compound, space group, system, functional, mean initial-state estimate of the S 2p3/2 binding energy [eV], range of the initial-state estimates of S 2p3/2 over the sites [eV]
Ta2PdS6, C2/m, element: S, "r2SCAN, initial state alone", 161.22, 0.36
Ge1 S4 Sr3, "Pmn2₁, #31", element: S, "r2SCAN, initial state alone", 159.76, 0.48